We ran DD-PBE0 on HSE06 geometries on a F$_{\mathrm{O}}$-F$_{\mathrm{i}}$ pair in monoclinic hafnium dioxide in P2$_1$/c, #14 (charge -1, spin 1/2, on the O site with 3 Hf at a mean 2.08 Å, about C1 symmetry, nucleus: Hf with 7 O at 2.05 to 2.26 Å, 3.42 Å from the atom with the most spin) (remark: hardly checked against measurements for such a metal; the orbital term is left out, and may be large; the isotropic part lacks core polarization) and found that its Hf-177 isotropic HFCC is 22.3 MHz and its ¹⁷⁷Hf anisotropic hyperfine parameter b (A∥ = a + 2b) is -0.57 MHz.